Re3Se2Te4 (P-6m2) by vdW-DF-cx+SOC -> density of states N(E) averaged over approximately EF ± 0.2 eV 0.899 states/eV per atom, maximum local spin moment 0.034 μB